hydrogen interstitial (H_i) in a-In-Ga-Mg-O with In:Ga:Mg = 1:1:1, 18 sampled sites that can trap electrons, Fermi level at the conduction band minimum
functional: DD-PBE0
remark: a learned potential made the glass; not checked against measurements
fraction of sites where charge state -1 has the lowest formation energy: 78 %
fraction of sites where charge state +1 has the lowest formation energy: 22 %